Computed values

r²SCAN gives an O atom (bonded to 1 In, 1 Ga and 2 Zn; to 1 In, 1 Ga and 1 Zn without the defect; 3.15 Å from the defect) at interstitial H (charge -1; as a hydroxyl; nearest metals Zn at 2.2 Å, Ga at 2.4 Å, Ga at 2.6 Å, In at 2.7 Å and Ga at 3.1 Å) in amorphous InGaZnO₄ (a-InGaZnO₄) (remark: such values missed their lab check; a learned potential made the glass; the structure isn't a minimum in HSE06; metals trap two of the electrons, and in HSE06 such forms are almost never as stable as charge +1; includes a lasting rearrangement of the glass; the sign means little, as η is near 1) an oxygen-17 quadrupolar coupling C_Q of -2.73 MHz and an asymmetry parameter of the nuclear quadrupole interaction of 0.91.
transition-state theory on rev-vdW-DF2//r²SCAN+rVV10 predicts that the reaction O-H* + Si2Cl6 → O-Si(SiCl3)Cl2* + HCl at a full inhibitor layer of (dimethylamino)trimethylsilane (bound by SiMe3(NMe2) + H* → SiC3H9* + C2H7N; 2.8 per nm²) on a-SiO₂ slab with 4.1 surface OH per nm² (1.45 nm² cell, gas at 10 Pa) (remark: not checked against measurements; one patch of a glass that a learned potential made; the slab has a lower form; with estimated vibrations) has a lg(k/s⁻¹) for the reaction starting from the adsorbed state, 400 °C of -7.6.
scalar-relativistic Hartree-Fock predicts that an isolated pair of neutral P and Lu atoms (lowest electronic state found, spin-unrestricted) (remark: unlike r2SCAN's) has a number of excess majority-spin electrons at a distance of 1.2 Å of 0.00, a number of excess majority-spin electrons at a distance of 1.5 Å of 2 and a number of excess majority-spin electrons at a distance of 1.6 Å of 2.
PBEsol ΔSCF on r²SCAN+rVV10 geometries gives a C atom (in C2H4O; bonded to H, O and C, and to N of the surface) of reacted MeCHO (turned into C2H6NO (with NH2 from the slab, on Si)) on β-Si₃N₄(0001) termination carrying 6.0 NH₂ + 6.0 NH per nm² (coverage 0.67 per nm²) (remark: not checked against measurements; other products may be lower) a core-level C 1s binding-energy shift (relative to C bonded to H, O and C in gaseous MeCHO) of -2.96 eV.
r²SCAN+rVV10 on rescaled rev-vdW-DF2 geometries gives inward diffusion of H at the Ru(0001) surface (1.7 H atoms/nm², from its most stable site on the surface to that up to 2.15 Å deep) an overall ΔE‡ (no ZPE correction) of 1.11 eV.
r²SCAN + T-matrix and Boltzmann transport predicts that O-site P (P_O) in wurtzite zinc oxide (#186) (neutral, 1 unpaired electron, averaged over directions) (remark: this method missed its lab check; leaves out scattering by the defect's spin or reorientation; the change in the bonds probably reaches beyond the atoms calculated) has a defect density threshold for 10% suppression of κ_ph at T = 300 K of 1.1e+19 cm^-3 and a defect density threshold for 50% suppression of κ_ph at T = 300 K of 1.7e+20 cm^-3.
r²SCAN predicts that an O atom (bonded to 1 In and 3 Zn; 3.90 Å from the defect) at interstitial H (charge -1; as a hydroxyl; nearest metals Ga at 2.3 Å, Ga at 2.4 Å, Zn at 2.6 Å, Zn at 2.6 Å and Zn at 2.6 Å) in amorphous indium gallium zinc oxide with an atomic ratio of In:Ga:Zn = 2:1:1 (remark: such values missed their lab check; a learned potential made the glass; it may ionize in a larger cell; metals trap two of the electrons, and in HSE06 such forms are almost never as stable as charge +1) has an oxygen-17 quadrupolar coupling C_Q of -2.39 MHz and an asymmetry parameter of the nuclear quadrupole interaction of 0.71.
HSE predicts that an N dangling bond (backed by three Ga) near the interface of SiO2 on the polar faces of GaN (1.0 Å into the GaN from interface 2, the N face, (000-1), of GaN against SiO2) (remark: one site in one model) has a net spin moment, q = -1 of 0.00 μ_B, a shortest interatomic distance from the N atom to a bonded neighbour, Ga, charge state -1 of 1.836 Å and a q_IAO(N), charge state -1 of -0.92 e.
r²SCAN+rVV10 gives wurtzite GaN with Al replacing Ga at the 180° domain wall on (101̄0) (the zigzag inversion boundary IDB*, charge 0, one defect per 99 Å² of wall, wall moving held flat) (remark: not checked against measurements) an activation energy for the domain wall to step through the defect (easier direction) of 3.519 eV, a ΔE‡ of the domain-wall step through the defect, harder direction of 3.541 eV, an overall energy barrier for the domain wall to pass the defect, easier direction of 3.519 eV, a largest overall uphill energy for the domain wall to get past the defect, harder of the two directions of 3.541 eV and a clean-wall barrier for an equal wall area of 3.439 eV.
ωB97M-V//ωB97X-D3(BJ) gives the dissociation of an isolated (CH₂SiH₃)₂ molecule into SiH₃CHCH₂SiH₃ and H⁻ upon capture of a free electron (parent molecule: 1,4-disilabutane) (remark: not checked against measurements) a thermodynamic threshold (T = 0 K) of 3.25 eV.
transition-state theory on optB88-vdW//r²SCAN+rVV10 gives H2 adsorbed on a full inhibitor layer of hexafluoroacetylacetone (enol) (bound by Hhfac → C5HO2F6* + ½ H2; 2.6 per nm²) on clean Mo(110) surface (1.54 nm² cell, gas at 10 Pa) (remark: r2SCAN+rVV10 missed its lab check on layers' densities and losses) a log10 of the equilibrium fractional coverage of the molecular (non-dissociated) precursor state at 250 °C, ignoring its reactions of -7.8.
HISS gives N occupying the oxygen site in amorphous 1:4:1 In-Ga-Zn oxide (at an O site originally bonded to Zn at 1.96 Å, Zn at 1.98 Å, Ga at 2.02 Å, In at 2.17 Å, Fermi level at the conduction band minimum, against ½N2 and ½O2) (remark: a learned potential made the glass; not checked against measurements, and a related check on crystals missed; a single hole may be bound too weakly; one site in one model) an energy required to form the defect in charge state 0 of 5.05 eV.
optB88-vdW//rev-vdW-DF2 predicts that CH₃C* → CH₂C* + H* on Cu(111) (remark: the same calculation in rev-vdW-DF2 missed its lab check) has an activation energy from the adsorbed reactant of 1.23 eV.
HSE06 ΔSCF on r²SCAN+rVV10 geometries predicts that an N atom (bonded to 3 H, and to Hf of the surface; donating an H bond to O) of intact adsorbed NH3 on hydroxylated monoclinic HfO2(-111), with 2.3 terminal OH and 2.3 bridging OH per nm² (coverage 0.76 per nm²) (remark: its lab check passed, but had no case like this) has a N 1s BE (vs. E_vac of the adsorbate-free surface, one-point calibration to experiment) of 405.12 eV.
HISS gives Si-site Se (Se_Si) in zinc blende SiGe (an ordered alloy, net spin 1 μB at charge +1 and 0 μB at charge 0) a configuration-coordinate difference ΔQ between the q = +1 and q = 0 equilibrium geometries of 0.52 amu^½ Å and a maximum atomic displacement between charge states +1 and 0 of 0.01 Å.
transition-state theory on rev-vdW-DF2//r²SCAN+rVV10 gives the reaction MoOCl4 → MoOCl3* + Cl* on adsorbate-free (010) face of NiSi (Miller indices referred to the Pnma cell with b shortest) (1.13 nm² cell, gas at 10 Pa) (remark: this method missed its lab check on sticking probabilities; a structure isn't fully relaxed; the path was followed in a higher electronic state; the product can fall back, so it assumes a further step that takes 1 s; the slab has a lower form) a common logarithm of the net per-site reaction rate in s⁻¹ at 150 °C, competition from other reactions ignored of 4.2, a common logarithm of the net per-site reaction rate in s⁻¹ at 250 °C, competition from other reactions ignored of 4.0, a common logarithm of the net per-site reaction rate in s⁻¹ at 350 °C, competition from other reactions ignored of 3.6 and a common logarithm of the net per-site reaction rate in s⁻¹ at 450 °C, competition from other reactions ignored of 3.2.